Computed values

[r2SCAN] Ir1 Ni1 Sc1 Sn1 (space group F-43m): enthalpy of formation = -0.6 eV per atom
[r2SCAN] Nb1 Y1 Zr2 (space group P4/mmm): enthalpy of formation = 0.1 eV per atom
[r2SCAN] Ti3Sb (space group I4/mcm): enthalpy of formation = -0.4 eV per atom
[r2SCAN] Ga3 In3 Sn1 (space group R-3): enthalpy of formation = 0.1 eV per atom